At the HSE level, Cu₂NiSn intermetallic in R3m, no. 160 (at 7.5 GPa) shows a density of states within about 0.2 eV of the Fermi level of 0.305 states/eV per atom.